DFT results

[rev-vdW-DF2] MoCl₅ on Mo(110) with 8.0 preadsorbed Cl atoms per nm², 1.12 nm² cell (remark: this method missed its lab check on clean surfaces; the layer rearranges into a higher form than its reference, and a lower one may exist; an adsorbed state may be short-lived): adsorption energy, with more negative values meaning stronger binding = -1.10 eV
[DFT-r2SCAN] antipolar o-HfO₂ (Pbca) with 6.25% Al cation substitution compensated by 1.56% vacancies on the O sublattice, clamped to the polar phase's (001) plane at -1% biaxial strain, in its own lowest orientation, one quasi-random Hf30Al2O63 cell (remark: not checked against measurements): shortest lattice parameter of the pseudocubic cell = 4.960 Å, intermediate pseudo-cubic cell parameter = 5.055 Å, max(apc, bpc, cpc) = 5.191 Å
[harmonic transition-state theory on optB88-vdW//rev-vdW-DF2] SiFI* ⟶ SiF* + I* at the Ni-terminated (100) facet of δ-phase Ni₂Si (lattice constants b < a < c) (remark: the same calculation in rev-vdW-DF2 missed its lab check on barriers; an adsorbate has partly split; the saddle is mainly another motion than the bond's breaking): log₁₀ of the forward rate constant kf (s⁻¹) at 200 °C = 9.5, log₁₀ of the forward rate constant kf (s⁻¹) at 300 °C = 10.0, log₁₀ of the forward rate constant kf (s⁻¹) at 400 °C = 10.3
[PBEsol ΔSCF on r²SCAN+rVV10 geometries] amorphous Al₂O₃ surface with F at an areal density of 7.2 atoms/nm², surface Al atom (bonded to F and 3 O, and to C of the adsorbate; 1.5 Å below the adsorbate-free surface's top heavy atom) beside intact adsorbed GaMe3, coverage 0.90 per nm² (remark: its lab check passed, but had no case like this; one small patch, and a learned potential made the glass; the surface is metastable, as it has a lower form; its calibration, in a metal, may not carry over; at best metastable, as a reacted form is lower; a bond of the surface opens): Al 2p3/2 XPS peak position on a binding-energy scale zeroed at the adsorbate-free surface's vacuum level and calibrated with one measured line = 81.59 eV